First-principles data

CsYFeS<sub>3</sub> (P2<sub>1</sub>/m) by r²SCAN+rVV10 => hole mass (along b) 4.6 m_e
Ca<sub>2</sub>TiO(PO<sub>4</sub>)<sub>2</sub> (Cc) by r²SCAN shifted to the HSE06 gap => onset of direct absorption at 1 per μm 4.64 eV, calculated onset above band gap 0.02 eV, onset of direct absorption at 10 per μm 5.03 eV, direct absorption at 589 nm 0.00 per μm, efficiency of an ideal solar cell 0.5 μm thick by direct absorption 0.0 %
Sr<sub>2</sub>Rh<sub>2</sub>Ga<sub>3</sub> (C2/m) by r²SCAN => unscreened plasma energy of free electrons 3.37 eV, least unscreened plasma energy over polarisations 2.75 eV, lowest plasmon 12.80 eV, plasmonic quality −ε1/ε2 at 633 nm 0.05, sunlight absorbed by an opaque piece 46 %, daylight through a 10 nm film 37 %
SrNiSi3 (I4mm) by r²SCAN => unscreened plasma energy of free electrons 4.85 eV, least unscreened plasma energy over polarisations 3.74 eV, lowest plasmon 15.67 eV, sunlight absorbed by an opaque piece 42 %, daylight through a 10 nm film 26 %, width of hyperbolic range 0.00 eV
nickel dicyanamide (P4<sub>2</sub>/mnm) by r²SCAN => formation energy 0.31 eV/atom
MnCu<sub>7</sub>Al<sub>4</sub> (P-1) by r²SCAN => mean Bader basin volume (Mn) 12.9 Å³, mean Bader basin volume (Cu) 14.9 Å³, mean Bader basin volume (Al) 8.8 Å³
CaPd<sub>3</sub>Al<sub>5</sub> (Cmcm) by r²SCAN => states at the Fermi level per eV per atom of its element (Ca 3d) 0.33, states at the Fermi level per eV per atom of its element (Pd 4d) 0.15, states at the Fermi level per eV per atom of its element (Al 3p) 0.32
TlHgZrF<sub>7</sub> (Cmcm) by r²SCAN => nearest neighbours (Zr–F) 2.01 Å, nearest neighbours (Hg–F) 2.28 Å, nearest neighbours (Tl–F) 2.98 Å
CaCoHf2N4 (Cmcm) by r²SCAN => nearest neighbours (Co–N) 1.92 Å, nearest neighbours (Hf–N) 2.11 Å, nearest neighbours (Ca–N) 2.43 Å
K<sub>3</sub>Bi<sub>2</sub>ScSe<sub>6</sub> (C2/m) by r²SCAN+rVV10 => electron density of states mass 1.0 m_e, effective density of conduction states at 300 K 2.5e+19 per cm³, distance to the next conduction band 0.60 eV, hole mass 0.71 m_e, hole density of states mass 4.8 m_e, effective density of valence states at 300 K 2.6e+20 per cm³
Sr<sub>3</sub>CoInO<sub>6</sub> (R-3c) by r²SCAN+U => calculated least direct gap 3.28 eV
NaBa<sub>3</sub>RuO<sub>6</sub> (R-3c) by r²SCAN => mean Bader basin volume (Na) 8.4 Å³, mean Bader basin volume (Ba) 23.6 Å³, mean Bader basin volume (Ru) 9.8 Å³, mean Bader basin volume (O) 14.5 Å³
La<sub>3</sub>Y<sub>2</sub> (R-3m) by r²SCAN => reflectance (450 nm) 64 %, reflectance (550 nm) 65 %, reflectance (633 nm) 64 %, reflectance (650 nm) 64 %
NaCuBr<sub>4</sub> (P2<sub>1</sub>/c) by r²SCAN+rVV10 => volume 26.7 Å³/atom
Sc<sub>3</sub>AlTe<sub>6</sub> (Cmc2<sub>1</sub>) by r²SCAN+rVV10 => calculated least direct gap with spin-orbit coupling 0.84 eV
KLi2PS4 (I-42m) by r²SCAN => mean electron effective mass 0.63 m_e
LiV<sub>2</sub>F<sub>10</sub>·2H<sub>2</sub>O (P1) by r²SCAN+U+rVV10 shifted to the HSE06 gap => calculated onset above band gap 0.10 eV, onset of direct absorption at 10 per μm 5.50 eV, direct absorption at 589 nm 1.3 per μm, efficiency of an ideal solar cell 0.5 μm thick by direct absorption 5.1 %
NaAcTc<sub>2</sub>O<sub>8</sub> (I-4) by r²SCAN => volume 14.5 Å³/atom
SrYInBr6 (P-31c) by r²SCAN+rVV10 => volume 36.9 Å³/atom
In<sub>3</sub>AsSe<sub>3</sub> (Pmn2<sub>1</sub>) by r²SCAN+rVV10 => bulk modulus 32 GPa
LaPS (Pnma) by r²SCAN + SOC => valence spin splitting 0.00 meV, valence spin splitting coefficient α 0.00 eV Å, conduction spin splitting 0.00 meV, conduction spin splitting coefficient α 0.00 eV Å
ScWRu2 (P4/mmm) by r²SCAN => wavelength (dip in reflectance) 420 nm, reflectance (dip in reflectance) 52 %
Ag<sub>2</sub>CoCl<sub>4</sub> (I-42m) by HSE => calculated least direct gap 3.73 eV
YNb2Ni9 (R-3m) by r²SCAN => electrons per atom (filled shells, Y 4d) 2.4, band centre from the Fermi level (filled shells, Y 4d) -2.83 eV, electrons per atom (filled shells, Nb 4d) 4.3, band centre from the Fermi level (filled shells, Nb 4d) -2.66 eV, electrons per atom (filled shells, Ni 3d) 8.8, band centre from the Fermi level (filled shells, Ni 3d) -2.16 eV